Simulation summary

non-crystalline In–Ga–Zn oxide with [In]:[Ga]:[Zn] = 3:2:1, O atom (neighbours Ga at 1.82 Å (which has 4 O), In at 2.15 Å (4 O), Zn at 2.16 Å (5 O), Zn at 2.28 Å (4 O); 2.67 Å from the defect) at an O vacancy with one H 2.8 Å away (charge 0; as H on metal; the missing O was bonded to 1 In, 1 Ga and 2 Zn; the metals nearest to the vacant site are Ga at 2.0 Å, In at 2.0 Å, Zn at 2.2 Å, Zn at 2.5 Å and In at 3.6 Å); LAK on r²SCAN geometries (remark: not checked against measurements; a learned potential made the glass; it may ionize in a larger cell; this form is never the stable one in HSE06); contact hyperfine parameter for O-17 -36.6 MHz; smallest-magnitude principal value of the ¹⁷O hyperfine tensor -29.1 MHz; intermediate-magnitude ¹⁷O A-tensor principal component -29.6 MHz; principal ¹⁷O hyperfine coupling constant of largest magnitude -51.1 MHz
t-HfO2 (P42/nmc) co-doped on the anion sublattice with 3.12% N and 3.12% F, stress-free, Hf32O60N2F2 cell; r2SCAN (remark: not checked against measurements; the tetragonal cell is distorted, and is tetragonal only on average); calculated electronic band gap (counting any defect levels) 4.54 eV
Si(100)-(2×1), with one NH2 and one H on each dimer, and every NH2 on the same side of the row, C atom (in CHF2; bonded to H and 2 F, and to N of the surface) of reacted CF2 (turned into CHF2 (with H from the slab, on N)), coverage 0.85 per nm²; r²SCAN ΔSCF on r²SCAN+rVV10 geometries (remark: not checked against measurements; other products may be lower); initial-state component of the C 1s binding energy shift with respect to C coordinated by 2 F atoms in gaseous CF2 -0.67 eV
a shorted capacitor of wurtzite Al0.67Sc0.33N (0001) between Mo(110) electrodes, 8 cation planes thick, ordered alloy with zigzag chains of the rarer cation, bcc Mo strained to fit the film, single domain, with 1/3 O added for each outermost cation at its top interface, polarized toward the top interface; RPBE on r²SCAN+rVV10 geometries (remark: the same calculation in HSE06 missed its lab check; an interface reacted); n-type SBH (polarization away from the interface) 0.84 eV; Schottky barrier for electrons Φ_Bn (P toward the contact) 1.10 eV; φ_Bp at the interface where P points from the electrode into the film 2.13 eV; φ_Bp at the interface where P points from the film into the electrode 1.87 eV
a free-standing (-111) film of 6 cation layers cut from monoclinic (P21/c) Hf0.5Zr0.5O2, Hf and Zr in alternate planes, bare, doped with 2 Sm for Hf and 1 O vacancy per 44 Å² cell, dopants in the outermost cation layer; one-shot HSE06 on r²SCAN+rVV10 orbitals and geometries (remark: the same calculation in r2SCAN+rVV10 missed its lab check); segregation energy from the film center, negative if favorable -1.226 eV per Sm
(CH3)3CNH2* on Cl-precovered Ru(0001), 5.9 Cl nm⁻², 1.02 nm² cell; rev-vdW-DF2; Bader charge on the adsorbate (net) 0.16 e; ΔΦ (after minus before adsorption) -0.73 eV; top harmonic vibrational frequency of the adsorbed species 3336 cm⁻¹
non-crystalline In–Ga–Zn oxide with [In]:[Ga]:[Zn] = 3:1:1, O atom (neighbours Zn at 2.01 Å (which has 4 O), In at 2.12 Å (5 O), In at 2.15 Å (5 O), In at 2.18 Å (5 O)), defect-free, quenched sample 6; LAK ΔSCF on r²SCAN geometries (remark: not checked against measurements; a learned potential made the glass); O 1s core-level shift (CLS) from the mean O binding energy in the pristine film 0.32 eV
substrate-free ZrO2 film with a thickness of 8 cation layers, cut parallel to the (101) plane of the polar Pca21 crystal, polar axis c, with 1 × (O replaced by 2 F) on each face per 37 Å² cell, faces named by its polarization as cut; r²SCAN+rVV10 (remark: not checked against measurements; the film left that phase as it relaxed, and what it became depends on the search; the bare film is only metastable); surface reaction energy for HF on the bare film, per O swapped for 2 F with H2O eliminated (negative if downhill) -3.746 eV